DFT results

* bare Rh(111), surface Rh atom (bonded to H and 9 Rh, and to C of the adsorbate; 0.1 Å above the adsorbate-free surface's top heavy atom; one of 2 alike) beside the adsorbed product of the step Me* → CH2* + H* (earlier: Me is adsorbed alone), coverage 1.01 per nm²: PBEsol ΔSCF on r2SCAN+rVV10 geometries (remark: the product may have lower forms) Rh 3d5/2 core-level binding energy relative to E_F (calibrated against one experimental peak) 307.09 eV, Rh 3d5/2 BE shift from the substrate signal -0.13 eV